Computed values

Calculations on Ir2 Li1 Ta1 (space group Fm-3m) with HSE06 yield a calculated band gap of 0.00 eV.
Calculations on Cs2PdCl6 (space group Fm-3m) with HSE06 yield a calculated band gap of 2.48 eV.